At the EAM (force field) level, TiCoCu (space group I4mm, no. 107) (remark: doubtful: it relaxed to a cell whose proportions differ from the given one's by over 8%; without LO-TO splitting) shows a highest Γ-point phonon frequency of 277 cm⁻¹.
According to PBEsol, Zr5Se4 (space group I4/m) has an enthalpy of formation of -1.23 eV/atom.
According to rVV10, C34H26 (space group P-1, no. 2) has a lattice parameter a of 6.311 Å, a cell length b of 8.040 Å, a c-axis length of 11.41 Å, a theoretical density of 1.279 g/cc, a ⟨dNN⟩ of 1.132 Å and a minimum distance from H to its nearest neighbors of 1.089 Å.
According to optB88-vdW, CdZn3Se2Te2 (space group Pmm2) has an orientationally averaged effective hole mass (harmonic average) of 0.160 m₀.
At the Stillinger-Weber (force field) level, Cd2Hg4S5Se (space group P3m1, no. 156) shows a cell volume per atom of 25.5 Å^3/atom.
According to r²SCAN, NiPd (space group Pmma, no. 51) (external pressure of 9 GPa) has a magnetic moment of 0.61 μB/atom.
According to PBEsol, Pb2TiSnO6 (space group Pmm2, no. 25) has an orientationally averaged effective hole mass (harmonic average) of 0.561 m₀.
At the HSE12 level, Li2NiBr5 (space group Cm, no. 8) (ε_biax = +1.6% in the (010) plane, all other strains zero) shows a largest local spin magnetic moment μ_spin of 1.159 μB.
At the PBEsol level, NbV5 (space group Cmmm, no. 65) shows a bulk modulus of 190 GPa.
According to PET-OMat-S (machine-learned potential), ZrNbPd12Sb2 (space group I4/mmm, no. 139) (uniaxial [100] strain of +0.8%) has a strain-induced change in total energy of 0.314 meV/atom and a σ_uniaxial (tensile > 0) of 0.691 GPa.
According to MS-B86bl, Ag5PdAl9 (space group R3, no. 146) has a D(E) averaged from about 0.4 eV below to about 0.4 eV above EF of 0.263 states/eV per atom.
According to HSE06, Mn2CrSiS6 (space group R3) has a calculated E_gap of 0.00 eV.